compound & system & theory & remark & result \\
\hline
Ga-Zn-O in the amorphous phase (Ga:Zn at. ratio 1:2) & Zn atom (bonded to 4 O; 3.02 Å from the defect) at interstitial H (charge -1; as H on metal; nearest metals Ga at 1.5 Å, Ga at 2.6 Å, Zn at 2.9 Å, Zn at 3.0 Å and Ga at 3.1 Å) & r2SCAN meta-GGA & such values missed their lab check; a learned potential made the glass; usually not the lowest form at this charge; includes a lasting rearrangement of the glass & quadrupole coupling C_Q of ⁶⁷Zn 14.7 MHz; field-gradient asymmetry η 0.80 \\
Ga-Zn-O in the amorphous phase (Ga:Zn at. ratio 1:5) & Zn atom (bonded to 4 O; 3.79 Å from the defect) at an O vacancy holding one H (charge -1; as H on metal; the missing O was bonded to 4 Zn; nearest metals Zn at 1.9 Å, Zn at 2.0 Å, Zn at 2.1 Å, Zn at 2.2 Å and Zn at 3.4 Å) & LAK on r²SCAN geometries & such values missed their lab check; a learned potential made the glass; it may ionize in a larger cell; metals trap two of the electrons, and in HSE06 such forms are almost never as stable as charge +1 & quadrupole coupling C_Q of ⁶⁷Zn -10.8 MHz \\
In-Zn-O in the amorphous phase (In:Zn at. ratio 1:2) & Zn atom (bonded to 4 O; 3.97 Å from the defect) at an O vacancy holding one H (charge +1; as H on metal; the missing O was bonded to 4 Zn; nearest metals Zn at 1.9 Å, Zn at 1.9 Å, Zn at 2.4 Å, Zn at 3.1 Å and Zn at 3.2 Å) & LAK on r²SCAN geometries & such values missed their lab check; a learned potential made the glass & quadrupole coupling C_Q of ⁶⁷Zn 25.4 MHz \\